At the r2SCAN on r2SCAN+rVV10 geometries level, an F atom (bonded to Si) of intact adsorbed SiF4 on non-crystalline Al2O3 carrying 7.2 fluorine atoms per nm² of surface (surface coverage 0.90 nm⁻²) (remark: one small patch, and a learned potential made the glass; the surface is metastable, as it has a lower form; at best metastable, as a reacted form is lower; a bond of the surface opens) shows a ground-state Bader charge of F of -0.81 e, a final-state Bader charge of F, including the core-hole charge of 0.02 e and an adsorbate's uptake of Bader electrons in response to core ionisation (overstates the charge transfer) of 0.14.